Calculated properties

We ran EAM (force field) on Mo6Ti [C2/m] and found that its bulk modulus is 227 GPa. We ran MACE-MPA-0 (machine-learned potential) on MnNi3Al4 [P4/mmm] and found that its bulk modulus is 142 GPa.